H3GaNF3 [C2], point defect As_N, 1 out of 6 by CAM-B3LYP -> calculated largest gap near E_F 8.805 eV, calculated energy gap between occupied and unoccupied states 8.805 eV
chalcopyrite CdGeAs2, point defect Se_Ge, x_Se = 12.5% by HSE06 -> calculated largest gap near E_F 0.296 eV, calculated energy gap between occupied and unoccupied states 0.296 eV [experiment: undoped CdGeAs2 (chalcopyrite, I-42d): band gap 0.55 eV]